Calculated properties

## AlN, Cd_Al center, charge +1, spin 1, about C1 symmetry, nucleus: N with 3 Al at 1.89 to 1.92 Å and 1 Cd at 2.20 Å, with the most spin, mean of 2 alike
HSE06 results
isotropic ¹⁴N hyperfine coupling a: 6.83 MHz
axial ¹⁴N hyperfine coupling b (A∥ = a + 2b): 13.0 MHz
quadrupole coupling eQVzz/h of ¹⁴N: 5.06 MHz
field-gradient asymmetry η: 0.04
net spin on the atom (in its Voronoi cell): 0.547 electrons
net s spin on the atom (in its PAW sphere): 0.012 electrons